Calculated properties

VPdSi in #62, element: Si, hole: whole / r²SCAN, with a whole hole (remark: may be 1 to 2 eV off in a magnet with no gap) / Si K-edge E_0 (first inflection, FCH) 1839.3 eV / full-core-hole first-peak position in Si 1s XAS 1842.5 eV / Si K-edge XANES main peak position with a full core hole 1842.5 eV